Calculated properties

r2SCAN shifted to the HSE06 gap run on monoclinic In2Pt5S6 (P21/c) finished: refractive index along the b axis at 589 nm = 3.68, refractive index approximately perpendicular to (001) at a wavelength of 589 nm = 3.84, refractive index at 589 nm in a direction 6° from the a axis = 4.25
r2SCAN+rVV10 shifted to the HSE06 gap run on monoclinic DySe6Tl3Y2 (C2/m) finished: index of refraction for a-polarized light (589 nm) = 2.92, refractive index along the b axis at 589 nm = 2.93, RI (λ = 589 nm, ⊥ ab plane) = 3.06
r2SCAN shifted to the HSE06 gap run on KRaBiTeO6 (P4/nmm) finished: n_⊥c (λ = 589 nm) = 2.18, refractive index n_c at 589 nm = 2.17
r2SCAN+rVV10 shifted to the HSE06 gap run on monoclinic C11H20Cl3NO3 (P21) finished: refractive index n_c at 589 nm = 1.60, refractive index along the b axis at 589 nm = 1.61, refractive index at 589 nm normal to the bc plane = 1.64
r2SCAN+rVV10 shifted to the HSE06 gap run on trigonal Br6CsTiTl (P312) finished: n_⊥c (λ = 589 nm) = 2.57, refractive index n_c at 589 nm = 2.08
r2SCAN shifted to the HSE06 gap + SOC run on rhombohedral F2FrI (R-3m) finished: n_⊥c (λ = 589 nm) = 1.54, refractive index n_c at 589 nm = 1.75
r2SCAN shifted to the HSE06 gap run on monoclinic Ge2Na2S6Zn (Cc) finished: refractive index at 589 nm in a direction 38° from the a axis = 2.21, refractive index (589 nm, 49° from c) = 2.24, refractive index along the b axis at 589 nm = 2.25
r2SCAN+rVV10 shifted to the HSE06 gap run on monoclinic AtClGa (C2/m) finished: refractive index (589 nm, 51° from c) = 2.05, refractive index along the b axis at 589 nm = 2.50, refractive index at 589 nm in a direction 34° from the a axis = 2.51
r2SCAN shifted to the HSE06 gap run on orthorhombic CEu2O5 (Cmcm) finished: index of refraction for a-polarized light (589 nm) = 1.85, refractive index along the b axis at 589 nm = 1.95, refractive index n_c at 589 nm = 2.10
r2SCAN+U shifted to the HSE06 gap run on orthorhombic O6RbReU (Imm2) finished: index of refraction for a-polarized light (589 nm) = 0.14, refractive index along the b axis at 589 nm = 2.31, refractive index n_c at 589 nm = 2.27
r2SCAN+rVV10 shifted to the HSE06 gap run on monoclinic FO3SbSe (P21/m) finished: index of refraction for a-polarized light (589 nm) = 1.82, RI (λ = 589 nm, ⊥ ab plane) = 1.98, refractive index along the b axis at 589 nm = 2.09
r2SCAN+rVV10 shifted to the HSE06 gap run on monoclinic C4H14Cl4N2Pd (P21/c) finished: refractive index at 589 nm nearly normal to the bc plane = 1.85, refractive index along the b axis at 589 nm = 2.13, refractive index (589 nm, 3° from c) = 2.14